With DFT (LDA), we obtain for the (010) facet of Ag5Al intermetallic (space group Cmmm) (slab thickness = 18.1 Å) a surface energy of 1.30 J m⁻².